First-principles data

| crystal | symmetry | system | functional | remark | result |
|---|---|---|---|---|---|
| InSn<sub>2</sub> | No. 139 | - | HSE06 | - | electronic DOS in a window of about ±0.2 eV centered on the Fermi energy 0.519 states/eV per atom; ⟨v<sub>F</sub>⟩ 11.17 10⁵ m/s |
| Hf3TiIr4 | Imm2 | -1.5% biaxial strain in the (100) plane | PBEsol | - | electronic DOS in a window of about ±0.2 eV centered on the Fermi energy 0.725 states/eV per atom; energy relative to the unstrained structure 9.788 meV/atom; mean in-plane stress (negative in compression) -6.166 GPa |
| HfIn<sub>3</sub>N<sub>4</sub> | No. 221 | (110) in-plane biaxial strain of +1.6% | HSE06 | - | electronic DOS in a window of about ±0.2 eV centered on the Fermi energy 0.237 states/eV per atom; energy relative to the unstrained structure 4.233 meV/atom; mean in-plane stress (negative in compression) 3.774 GPa |
| Zr3Al | Pmmn | - | AM05 | doubtful: the average over energy may be far from the value at the Fermi level itself, and can even change the other way | electronic DOS in a window of about ±0.2 eV centered on the Fermi energy 0.926 states/eV per atom |
| CaMgIn | No. 139 | - | HSE06 | - | electronic DOS in a window of about ±0.2 eV centered on the Fermi energy 0.614 states/eV per atom |
| LaAuGa<sub>6</sub> | No. 123 | (100) in-plane biaxial strain of +1% | PBEsol | - | electronic DOS in a window of about ±0.2 eV centered on the Fermi energy 0.271 states/eV per atom; energy relative to the unstrained structure 1.215 meV/atom; mean in-plane stress (negative in compression) 0.971 GPa |
| PbGe | No. 8 | - | HSE03 | - | electronic DOS in a window of about ±0.2 eV centered on the Fermi energy 0.234 states/eV per atom |
| NbMoAg2Al4 | No. 115 | - | PBEsol | - | electronic DOS in a window of about ±0.2 eV centered on the Fermi energy 0.619 states/eV per atom; G<sub>H</sub> 49.48 GPa; Hill Young's modulus E<sub>H</sub> 132.8 GPa; elastic tensor component C<sub>11</sub> 184.3 GPa; elastic tensor component C<sub>12</sub> 167.4 GPa; elastic tensor component C<sub>13</sub> 88.39 GPa |
| LaY2Cu | P4/mmm | - | vdW-DF2 | - | electronic DOS in a window of about ±0.2 eV centered on the Fermi energy 1.465 states/eV per atom; ⟨v<sub>F</sub>⟩ 2.635 10⁵ m/s |
| Lu<sub>3</sub>HfPd<sub>4</sub> | No. 8 | - | vdW-DF-cx | - | electronic DOS in a window of about ±0.2 eV centered on the Fermi energy 0.565 states/eV per atom |
| Sc3As2S | Immm | at 15 GPa | MS-B86bl | - | electronic DOS in a window of about ±0.2 eV centered on the Fermi energy 0.246 states/eV per atom |
| Ti<sub>2</sub>TaNbC<sub>4</sub> | No. 47 | - | AM05 | - | electronic DOS in a window of about ±0.2 eV centered on the Fermi energy 0.316 states/eV per atom |
| Fe5Al4Si | P4/mmm | -1.5% biaxial strain in the (110) plane | PBEsol | - | electronic DOS in a window of about ±0.2 eV centered on the Fermi energy 0.997 states/eV per atom; electron spin polarization in an energy window around E<sub>F</sub> -51.84 %; maximum local spin moment 0.737 Bohr magnetons; energy relative to the unstrained structure 7.065 meV/atom; mean in-plane stress (negative in compression) -6.904 GPa |
| orthorhombic PtSi | Pnma | +4.5% shear strain between [010] and [100] | mTASK | - | electronic DOS in a window of about ±0.2 eV centered on the Fermi energy 0.213 states/eV per atom |
| Pt2NiGa | P4/mmm | +6.75% shear strain between [001] and [100] | PBEsol | - | electronic DOS in a window of about ±0.2 eV centered on the Fermi energy 0.906 states/eV per atom; ⟨v<sub>F</sub>⟩ 2.781 10⁵ m/s; maximum local spin moment 0.000 Bohr magnetons; energy relative to the unstrained structure 19.98 meV/atom; shear stress 6.844 GPa |
| hafnium digermanide (HfGe<sub>2</sub>) | No. 63 | - | LDA | - | electronic DOS in a window of about ±0.2 eV centered on the Fermi energy 0.281 states/eV per atom |
| LaPdZnPb2 | No. 119 | - | HSE06 | - | electronic DOS in a window of about ±0.2 eV centered on the Fermi energy 0.223 states/eV per atom |
| Ag2PbS2Te | Imm2 | - | LDA | - | electronic DOS in a window of about ±0.2 eV centered on the Fermi energy 0.154 states/eV per atom |
| MgLaNi<sub>2</sub>Ge<sub>2</sub> | No. 164 | same cell size and shape as MgLaNi<sub>2</sub>Si<sub>2</sub> | PBEsol | - | electronic DOS in a window of about ±0.2 eV centered on the Fermi energy 0.631 states/eV per atom; ħω_p (directional average) 4.417 eV; Drude ħω_p (ab-plane component) 4.748 eV; bare c-axis plasma frequency ω<sub>p</sub>,c 3.668 eV; directionally averaged resistivity–mean free path product 11.72 10⁻¹⁶ Ω m²; bulk resistivity × MFP, basal plane 10.01 10⁻¹⁶ Ω m² |
| Ti<sub>3</sub>TaC | No. 221 | - | r2SCAN | - | electronic DOS in a window of about ±0.2 eV centered on the Fermi energy 0.921 states/eV per atom |
| InSnSb2 | R-3m | - | OFR2 | doubtful | electronic DOS in a window of about ±0.2 eV centered on the Fermi energy 0.504 states/eV per atom |
| Ta<sub>3</sub>Mn | No. 123 | - | rSCAN | - | electronic DOS in a window of about ±0.2 eV centered on the Fermi energy 0.994 states/eV per atom; ⟨v<sub>F</sub>⟩ 4.538 10⁵ m/s |
| AgCu | No. 51 | - | SCAN | - | electronic DOS in a window of about ±0.2 eV centered on the Fermi energy 0.304 states/eV per atom; ⟨v<sub>F</sub>⟩ 10.57 10⁵ m/s |
| Ta<sub>3</sub>W<sub>2</sub>Co | No. 123 | - | PBEsol | - | electronic DOS in a window of about ±0.2 eV centered on the Fermi energy 0.846 states/eV per atom; G<sub>H</sub> 80.85 GPa; Hill Young's modulus E<sub>H</sub> 219.3 GPa; elastic tensor component C<sub>11</sub> 377.0 GPa; elastic tensor component C<sub>12</sub> 218.6 GPa; elastic tensor component C<sub>13</sub> 172.7 GPa |
| TaW<sub>4</sub>Mo | No. 35 | - | r2SCAN | - | electronic DOS in a window of about ±0.2 eV centered on the Fermi energy 0.395 states/eV per atom; ħω_p (directional average) 6.470 eV; directionally averaged resistivity–mean free path product 10.24 10⁻¹⁶ Ω m² |
| VMo | No. 65 | same cell size and shape as VAl | PBEsol | - | electronic DOS in a window of about ±0.2 eV centered on the Fermi energy 0.950 states/eV per atom; ⟨v<sub>F</sub>⟩ 4.983 10⁵ m/s |
| Ca<sub>2</sub>CuSnN | No. 123 | - | r²SCAN+D3(BJ) | - | electronic DOS in a window of about ±0.2 eV centered on the Fermi energy 0.710 states/eV per atom |
| ScCu<sub>3</sub> | No. 225 | - | r²SCAN+SOC | - | electronic DOS in a window of about ±0.2 eV centered on the Fermi energy 0.592 states/eV per atom; ⟨v<sub>F</sub>⟩ 5.473 10⁵ m/s |
| In<sub>3</sub>Ir<sub>2</sub>Ag | No. 123 | same cell size and shape as Cd<sub>3</sub>Ir<sub>2</sub>Ag | PBEsol | - | electronic DOS in a window of about ±0.2 eV centered on the Fermi energy 0.530 states/eV per atom |
| TiAlTa2C4 | P2/m | - | rVV10 | - | electronic DOS in a window of about ±0.2 eV centered on the Fermi energy 0.220 states/eV per atom |
| CaZnGa<sub>2</sub>Al | No. 119 | - | BLYP | - | electronic DOS in a window of about ±0.2 eV centered on the Fermi energy 0.236 states/eV per atom |
| V<sub>3</sub>Re<sub>5</sub> | No. 123 | - | HSE06 | - | electronic DOS in a window of about ±0.2 eV centered on the Fermi energy 0.490 states/eV per atom; G<sub>H</sub> 185.2 GPa; Hill Young's modulus E<sub>H</sub> 470.8 GPa; elastic tensor component C<sub>11</sub> 606.4 GPa; elastic tensor component C<sub>12</sub> 203.0 GPa; elastic tensor component C<sub>13</sub> 217.8 GPa |